Calculated properties

compound; symmetry; method; net magnetic moment [μB per atom]
Zr2Ir; I4/mcm; r2SCAN meta-GGA; 0.00
ZnBe2Te3; Cc; HSE06+D3; 0.00